Si (Fd-3m), Sb on Si's site at the intrinsic stacking fault on (111), charge +1 / r²SCAN (VASP) (remark: not checked against measurements; may be wrong, to judge by measurements) / E_seg at the site nearest the fault plane, negative for binding -0.050 eV
bare TiN(100) surface, reaction MoCl5 → MoCl4* + Cl* at a full inhibitor layer of 1,2,4-triazole (bound by triazole → C2H2N3* + ½ H2; 5.6 per nm²), in-plane cell area 1.78 nm², pressure of the gas 10 Pa / transition-state theory on optB88-vdW//r²SCAN+rVV10 (remark: not checked against measurements; its electronic state is in doubt; with estimated vibrations) / kB T² d ln k/dT for the reaction from the adsorbed state at 400 °C 1.93 eV / log10 k_fwd (k_fwd in s⁻¹, adsorbed reactant) at 400 °C -1.2 / decadic logarithm of the reverse reaction rate constant, k in s⁻¹, at 400 °C 0.7 / log10 of the site-normalized forward reaction rate in s⁻¹ at 400 °C, treating the reaction as irreversible -6.3
layer of atomic F on the Ir(111) surface, 5.2 F/nm² / rev-vdW-DF2 (remark: this method missed its lab check on pure metals; metastable, as a structure with another adatom moved lies lower) / mean adsorption energy per F atom (F taken from gaseous HF minus ½ H2, negative if exothermic) 0.26 eV
bare (111)B face of GaAs reconstructed with 2×2 periodicity, neutral C atom on As's site, surface cell area 1.66 nm² / rev-vdW-DF2//r²SCAN+rVV10 (remark: r2SCAN+rVV10 missed its lab check) / segregation energy from the fifth atomic layer to an adatom's place (negative if favourable) 0.72 eV / segregation energy from the fifth atomic layer to the top atomic layer (a site that bears an adatom) (negative if favourable) 0.11 eV / segregation energy from the fifth atomic layer to the top atomic layer (a threefold site) (negative if favourable) 0.59 eV / seg. energy (5th → 3rd atomic plane, negative if the 3rd is preferred) -0.27 eV
Pt5Al3 (Pbam), r2SCAN-optimized geometry with lattice parameters c < a < b / r²SCAN + Boltzmann transport with a constant relaxation time (remark: this method missed its lab check on Hall coefficients for a constant mean free path) / weak-field ordinary Hall coefficient at 295 K with the magnetic field along the a axis -7.22 ×10⁻¹⁰ m³/C / weak-field ordinary Hall coefficient at 295 K with the magnetic field along the b axis -2.15 ×10⁻¹⁰ m³/C / normal Hall coefficient at 295 K in a weak magnetic field parallel to c (negative for n-type conduction) -2.18 ×10⁻¹⁰ m³/C / direction-averaged initial slope dρ_H/dB of the ordinary Hall resistivity at 295 K (negative if electron-like) -3.85 ×10⁻¹⁰ m³/C
Ni2Zn3Ge (Fd-3m), r2SCAN-relaxed structure / PBEsol / G/A (ballistic) across (001) 0.565 ×10¹⁵ S/m² / G/A (ballistic) across (110) 0.579 ×10¹⁵ S/m² / G/A (ballistic) across (111) 0.570 ×10¹⁵ S/m²
CH2NC adsorbed on Ru/Si-terminated CsCl-type RuSi(110) / optB88-vdW//rev-vdW-DF2 (remark: the same calculation in rev-vdW-DF2 missed its lab check) / formation energy taking CH4(g), NH3(g) and H2(g) as reference states 3.54 eV
Ru(0001)-(2×2) with 0.25 ML of O in hcp sites, O atom (in Cl3OW; bonded to W) of reacted WOCl4 (split into Cl3OW (on O and Ru) and Cl (on Ru)), adsorbed at an areal density of 0.99/nm² / RPBE ΔSCF on r²SCAN+rVV10 geometries (remark: not checked against measurements; other products may be lower) / O 1s CLS vs. W-bonded O in gas-phase WOCl4 (WF of the adsorbate-free surface added) -3.53 eV
*CH2C(C)CH2 + *O → *CH2C(C)CH + *OH on Mo(111) / rev-vdW-DF2 (remark: this method missed its lab check) / ETS − EIS, with the reactants adsorbed separately as the initial state 0.92 eV
CuAl (C2/m), Co on Cu's site, the 4i Cu site whose nearest neighbor is Al at 2.38 Å, cell with β = 125° / RPBE + defect scattering theory (remark: not checked against measurements) / isotropic average of the dilute-limit defect resistivity per at.% 4.42 μΩ cm per at.%
SiH(NMe2)3 adsorbed on dried amorphous SiO2, with strained, exposed Si and 1.4 free OH per nm², coverage 0.69 per nm², reacted: split into SiC4H13N2 (on O) and C2H6N (on Si), 1 Si-N bond opened / rev-vdW-DF2//r²SCAN+rVV10 (remark: the same calculation in r2SCAN+rVV10 missed its lab check; one small patch, and a learned potential made the glass; the surface is metastable, as it has a lower form; other products may be lower) / adsorption energy of the reacted state relative to the gas-phase molecule (negative if exothermic) -3.35 eV
MoOI3* → MoOI2* + I* on the Si-terminated tetragonal MoSi2(112) surface / optB88-vdW//rev-vdW-DF2 (remark: this method puts whole depositions too far uphill) / reaction energy with each species adsorbed separately -0.46 eV